DFT results

## non-crystalline Al0.65Si0.35O1.137N0.359
DFT-HSE06 results
remark: a learned potential made the glass
calculated gap with tail states: 4.326 eV

## non-crystalline Si0.72Ta0.14Y0.14O1.405N0.396
DFT-HSE06 results
remark: a learned potential made the glass
calculated gap with tail states: 3.832 eV

## non-crystalline 53.8Al2O3–46.2SiO2 (mol%)
DFT-HSE06 results
remark: a learned potential made the glass
calculated gap with tail states: 5.573 eV

## non-crystalline 91.9SiO2–5.4Sc2O3–2.7Y2O3 (mol%)
DFT-HSE06 results
remark: a learned potential made the glass
calculated gap with tail states: 5.928 eV